According to PET-MAD, the (10-10) surface of MgCu2 (P6_3/mmc) has an adsorption energy of whole H2O by a learned potential, which relaxed the structures of -0.87 eV.